When orthorhombic Zr3Ir2Cu in Cmmm is calculated with r2SCAN, the average volume per atom is 17.6 A^3/atom. We ran HSE06 on Pb2MgSn3S6 in C2/m (remark: doubtful) and found that its conduction-band effective mass is 0.18 mₑ. We ran HSE06 on orthorhombic La2AuCu in Pmc2_1 and found that its ΔHf is -0.52 eV per atom. When monoclinic Al2Se3S2 in Cm (+2% uniaxial strain along [010]) is calculated with r²SCAN0, the calculated minimum direct band gap is 3.889 eV. We ran PBEsol on FeCo9Pt2 in P3m1 (+1% biaxial strain in the (11-20) plane) and found that its density of states N(E) averaged over approximately EF ± 0.4 eV is 0.980 states/eV per atom, its spin polarization around the Fermi energy is -53.52 %, its largest single-site spin moment (m_max) is 2.668 μB, its energy difference ΔE with respect to the unstrained lattice is 3.112 meV per atom and its mean in-plane stress (negative in compression) is 4.111 GPa. When trigonal ordered Ga0.75Al0.25Se0.5S0.5 in P3m1 is calculated with PBEsol+D3(BJ) (remark: doubtful: it includes the strain energy of another functional's geometry), the ΔHf is -0.68 eV per atom. We ran r²SCAN+D3(BJ) on KCl2 in C2/m and found that its bulk modulus K is 15 GPa. When tetragonal Pb3Hg2S3Te2 in I-4m2 is calculated with PET-MAD-S 1.6 (machine-learned potential), the average volume per atom is 35.6 A^3/atom. We ran PBEsol on cubic Au3Cu in Pm-3m (+2% biaxial strain in the (110) plane, other dimensions held) (remark: doubtful) and found that its density of states N(E) averaged over approximately EF ± 0.2 eV is 0.335 states/eV per atom and its avg. Fermi velocity vF is 8.425 10⁵ m/s. When rhombohedral RaSnCl6 in R-3 is calculated with PBEsol, the ΔHf is -1.58 eV per atom. When monoclinic ordered Hf0.25Zr0.5Ti0.25Te2 in P2/m (at 4 GPa) is calculated with r²SCAN+D3(BJ), the average volume per atom is 26.9 A^3/atom. When orthorhombic CSe2 in Cmce (at 4 GPa) is calculated with HISS (remark: doubtful), the orientationally averaged effective hole mass (harmonic average) is 0.394 mₑ.